PBEsol predicts that Mn6S3SeTe2 (Cm) has a mean distance from the Mn site to its 4 nearest neighbours of 2.522 Å. GLLB-SC predicts that quartz-type germanium(IV) oxide (+1.5% uniaxial strain along [1-100], other dimensions held) (remark: doubtful) has a hole mass (harmonic mean over directions) of 4.518 m_e. optPBE-vdW predicts that PdPtBi2O8 (P2/m) has a density of states within about 0.4 eV of the Fermi level of 0.388 states/eV per atom. PET-OMat-S (machine-learned potential) gives YNiAl4Ga2 (R-3m) a lowest optical phonon at the zone centre (negative if imaginary) of 75.02 cm⁻¹.